First-principles data

InGaZnO4 (P2/m), Al on Ga's site, Ga and Zn ordered in rows, charge 0, atom: Zn with 5 O at 1.97 to 2.38 Å, 3.2 Å from the defect
functional: HSE06 ΔSCF on r2SCAN geometries
remark: such values missed their lab check, which had only other elements
ΔBE(Zn 2p) vs. defect-free bulk: 0.05 eV

amorphous InGaZnO_x (In/Ga/Zn molar ratio 5/1/6), Zn atom (with a share of the trapped electrons; neighbours O at 1.94, 1.96 and 2.03 Å; nearest metal In at 2.64 Å; 2.23 Å from the defect) at an O vacancy (charge 0; the missing O was bonded to 2 In and 2 Zn; nearest metals In at 1.4 Å, Zn at 2.2 Å, Zn at 2.6 Å, Zn at 2.6 Å and In at 2.7 Å)
functional: LAK ΔSCF on r2SCAN geometries
remark: not checked against measurements; a learned potential made the glass
XPS chemical shift ΔEb of the Zn 2p level relative to its mean in the defect-free film: 0.07 eV

amorphous In-Zn oxide (In:Zn = 1:3), Zn atom (with a share of the trapped electrons; neighbours O at 1.95 and 1.96 Å; nearest metal In at 2.72 Å; 1.53 Å from the defect) at an O vacancy holding one H (charge -1; as H on metal; the missing O was bonded to 1 In and 3 Zn; nearest metals Zn at 1.5 Å, Zn at 2.0 Å, Zn at 2.1 Å, In at 2.1 Å and In at 3.5 Å)
functional: LAK ΔSCF on r2SCAN geometries
remark: not checked against measurements; a learned potential made the glass; it may ionize in a larger cell; metals trap two of the electrons, and in HSE06 such forms are almost never as stable as charge +1; without the cell's charged background, about 0.2 eV higher per unit of positive charge
XPS chemical shift ΔEb of the Zn 2p level relative to its mean in the defect-free film: 0.19 eV

amorphous In-Ga-Zn oxide (In:Ga:Zn = 1:1:2), Zn atom (neighbours O at 1.96, 1.98, 2.03 and 2.43 Å; H at 1.68 Å; nearest metal Ga at 2.72 Å; 1.68 Å from the defect) at interstitial H (charge -1; as H on metal; nearest metals Zn at 1.7 Å, Ga at 1.7 Å, Zn at 2.9 Å, Zn at 3.0 Å and In at 3.3 Å)
functional: HSE06 ΔSCF on r2SCAN geometries
remark: not checked against measurements; a learned potential made the glass; usually not the lowest form at this charge; includes a lasting rearrangement of the glass; without the cell's charged background, about 0.2 eV higher per unit of positive charge
XPS chemical shift ΔEb of the Zn 2p level relative to its mean in the defect-free film: -0.01 eV

zinc oxide (ZnO), complex of a Zn vacancy and a Mg atom occupying a Zn lattice site, charge -2, atom: Zn with 4 O at 1.88 to 2.05 Å, 3.2 Å from the defect
functional: PBEsol ΔSCF on r2SCAN geometries
remark: such values missed their lab check, which had only other elements
ΔBE(Zn 2p) vs. defect-free bulk: -0.94 eV